Computed values

LaIn3 (space group Pm-3m) / PBEsol / B0: 60 GPa
ordered Sn0.5Ge0.5 (space group F-43m) / PBE / B0: 46 GPa